DFT results

Ag2BiK4Sb (Amm2), Bi_Sb (q = 0) defect, supercell of 32 atoms; r2SCAN; mean radial shift ⟨Δr⟩ of the defect's first neighbours (negative if inward): 0.032 Å; greatest distance moved by any host atom: 0.039 Å
Ba2Ag4SbAs3 (C222), Sn substituting for As (5-fold site), 1 in 9; N12; average DOS within approximately ±0.4 eV of the Fermi level: 0.347 states/eV per atom
Co2Mn3Ni4Pt3 (P4mm); PBEsol; bulk modulus K: 201 GPa
IrRh5S8 (I-4m2), Rh_S (q = 0) defect (next to 1 Ir and 3 Rh), 28 atoms per supercell, pure elements as reference; HSE06 (remark: doubtful: it includes the strain energy of another functional's geometry); defect formation energy: 3.05 eV
Sc3In3AlN7 (R3m), neutral Sc-on-In antisite (site 2 of 3), 42-atom cell, from the pure elements; HSE06 (remark: doubtful: it includes the strain energy of another functional's geometry); defect formation energy: -4.82 eV
S5Se3Sn2V2 (Cm); r²SCAN+D3(BJ); average volume per atom: 21.9 Å^3/atom
ordered K2.5Li0.5Sb (R-3m), Cd_Li defect, substituted fraction x = 1/4; LDA; calculated widest band gap in the vicinity of the Fermi level: 0.372 eV; calculated gap between the highest occupied and lowest unoccupied levels: 0.000 eV
1T-zirconium ditelluride (P-3m1), Sb_Zr defect, substituted fraction x = 1/9; HSE06+D3(BJ) (remark: doubtful: it includes the strain energy of another functional's geometry); substitution energy E_sub: 3.41 eV